Simulation summary

| crystal | system | functional | remark | adsorption energy of the intact molecule, negative when bound [eV] |
|---|---|---|---|---|
| amorphous SiO2 with 4.1 OH/nm² | chlorotrimethylsilane adsorbed, cell footprint 1.45 nm² | HSE06-D3(BJ)//r2SCAN+rVV10 | not checked against measurements; one patch of a glass that a learned potential made; the slab has a lower form | -0.99 |